Simulation summary

Ge3 Si1 Te4 Ti4 in I-42m, No. 121 was studied in DFT (LDA) (remark: doubtful: it includes the strain energy of another functional's geometry), where its energy of mixing from TiGeTe and TiSiTe in the P4/nmm structure equals 7.188 meV/atom.